Simulation summary

According to LDA, a (100)-oriented surface of Te (Cmmm) (slab thickness = 6.8 Å) has a specific surface energy of 0.33 J/m².
At the LDA level, a (100)-oriented surface of Al6VY (I4mm) (slab thickness = 10.0 Å) (remark: doubtful: it includes the strain energy of another functional's geometry) shows a specific surface energy of 1.46 J/m².
According to SCAN, the (11-20) surface of CuPt-ordered In2PAs (R3m) (4.2 Å film) (remark: doubtful: it includes the strain energy of another functional's geometry) has a specific surface energy of 0.51 J/m².
At the LDA level, the (001) surface of Al4GeO8 (C2/m) (15.1 Å film) (remark: doubtful: it includes the strain energy of another functional's geometry) shows a specific surface energy of 1.89 J/m².
According to GGA-PBEsol, a (100)-oriented surface of NiPdSi2 (Pmn2_1) (slab thickness = 6.8 Å) has a specific surface energy of 1.80 J/m².
According to GGA-PBE, a (001)-oriented surface of FeAgAs (P4/nmm) (slab thickness = 6.1 Å) (remark: doubtful) has a specific surface energy of 0.67 J/m².
At the GGA-PBE level, the (110) surface of TiS2 (I-42d) (5.7 Å film) (remark: doubtful: the cells may differ in a second way, such as a distortion that only some of them made, so their differences needn't come from the stated change) shows a specific surface energy of 0.01 J/m².
At the MACE-MPA-0+D3(BJ) (machine-learned potential) level, a (010)-oriented surface of Ga3P2Sb (Imm2) (slab thickness = 6.1 Å) shows a specific surface energy of 1.03 J/m².
At the RPBE level, the (100) surface of MoFeAl (I4mm) (5.7 Å film) (remark: doubtful: it includes the strain energy of another functional's geometry) shows a specific surface energy of 2.52 J/m².
According to MEAM (force field), a (010)-oriented surface of Cu3Pt (C2/m) (slab thickness = 5.4 Å) has a specific surface energy of 1.69 J/m².
At the r²SCAN level, a (10-10)-oriented surface of cadmoselite (CdSe) (slab thickness = 7.6 Å) shows a specific surface energy of 0.32 J/m².
At the GGA-PBE level, the (11-20) surface of In3Ga2P4As (R3m) (4.1 Å film) shows a specific surface energy of 0.41 J/m².
According to GGA-PBEsol, a (110)-oriented surface of half-Heusler SnCuMg (slab thickness = 10.9 Å) has a specific surface energy of 1.00 J/m².
According to SCAN, the (010) surface of Ga2Al3P2As3 (Cm) (4.0 Å film) (remark: doubtful: it includes the strain energy of another functional's geometry) has a specific surface energy of 0.70 J/m².
At the PET-OMat-S (machine-learned potential) level, a (010)-oriented surface of VHfO4 (Cmmm) (slab thickness = 6.6 Å) shows a specific surface energy of 0.67 J/m².
According to GGA-PBEsol, a (100)-oriented surface of ordered Sc0.8Al0.2N (C2/m) (slab thickness = 9.0 Å) has a specific surface energy of 3.59 J/m².
At the r2SCAN+D3(BJ) level, a (100)-oriented surface of ordered Zr0.5Ti0.5O2 (Pmma) (slab thickness = 9.7 Å) shows a specific surface energy of 1.11 J/m².
According to GGA-PBEsol, a (11-20)-oriented surface of MoSi3C4 (P3m1) (slab thickness = 6.2 Å) has a specific surface energy of 2.45 J/m².
According to WC, a (100)-oriented surface of Ta2Zr (I4/mmm) (slab thickness = 8.4 Å) (remark: doubtful: it includes the strain energy of another functional's geometry) has a specific surface energy of 2.40 J/m².
According to WC, a (100)-oriented surface of NiFe3P2 (Pmn2_1) (slab thickness = 7.0 Å) (remark: doubtful: it includes the strain energy of another functional's geometry) has a specific surface energy of 2.47 J/m².
At the PET-OMat-S (machine-learned potential) level, a (10-11)-oriented surface of Sn4As3 (R-3m) (slab thickness = 7.0 Å) shows a specific surface energy of 0.42 J/m².
According to GGA-PBEsol, a (11-20)-oriented surface of PdPtK4 (R-3m) (slab thickness = 5.4 Å) has a specific surface energy of 0.22 J/m².
According to LDA, a (001)-oriented surface of Hf2MgO5 (Cmcm) (slab thickness = 5.2 Å) (remark: doubtful: it includes the strain energy of another functional's geometry) has a specific surface energy of 2.21 J/m².
At the GGA-PBE level, the (110) surface of Co2GaSn (P4/mmm) (8.6 Å film) shows a specific surface energy of 0.83 J/m².
At the GGA-PBEsol level, a (010)-oriented surface of CoB (Cmcm) (slab thickness = 3.6 Å) shows a specific surface energy of 2.91 J/m².
At the r²SCAN level, a (11-20)-oriented surface of PbHCl (P6_3/mmc) (slab thickness = 5.9 Å) (remark: doubtful: it includes the strain energy of another functional's geometry) shows a specific surface energy of 0.18 J/m².
At the GGA-PBEsol level, a (010)-oriented surface of M'-TaYO4 (slab thickness = 5.4 Å) shows a specific surface energy of 0.68 J/m².
According to r²SCAN, a (11-20)-oriented surface of AlBAs2 (R3m) (slab thickness = 9.2 Å) (remark: doubtful: it includes the strain energy of another functional's geometry) has a specific surface energy of 0.66 J/m².
At the MACE-MPA-0 (machine-learned potential) level, the (001) surface of MnSe (Fm-3m) (12.8 Å film) shows a specific surface energy of 0.22 J/m².
According to optB88-vdW, a (11-20)-oriented surface of GaAuTe2 (P3m1) (slab thickness = 8.8 Å) (remark: doubtful: it includes the strain energy of another functional's geometry) has a specific surface energy of 0.05 J/m².
At the r²SCAN level, a (010)-oriented surface of ZnNiS4 (P2_1/c) (slab thickness = 11.4 Å) shows a specific surface energy of 0.31 J/m².
According to r2SCAN+D4, a (001)-oriented surface of NaCl-type YbTe (slab thickness = 6.2 Å) (remark: doubtful: it includes the strain energy of another functional's geometry) has a specific surface energy of 0.47 J/m².